Simulation summary

r2SCAN on r2SCAN+rVV10 geometries predicts that a free-standing (101) film of 6 cation layers cut from tetragonal (P42/nmc) HfO2 (indexed on a 3.6 × 3.6 × 5.2 Å cell, bare, doped with 1 Ca for Hf and 1 O vacancy per 45 Å² cell, dopants in the outermost cation layer) (remark: not checked against measurements; includes the doped film's leaving its phase) has a solution energy (taking up rock-salt CaO and giving off monoclinic HfO2) of -2.622 eV per Ca and a change on doping in the vacuum-level step (face near the dopants minus far face) of 1.62 eV.